Within r2SCAN+rVV10, a surface Si atom (bonded to 3 Si, and to As of the adsorbate; 0.5 Å below the adsorbate-free surface's top heavy atom) beside intact adsorbed AsH3 on bare (100)-oriented silicon surface with asymmetric dimers in a primitive (2×2) pattern (coverage 0.85 per nm²) (remark: at best metastable, as a reacted form is lower) is found to have a shortest bond length Si-Si of 2.36 Å, a longest bond length Si-Si of 2.42 Å and a bond length Si-As (to the adsorbate) of 2.42 Å.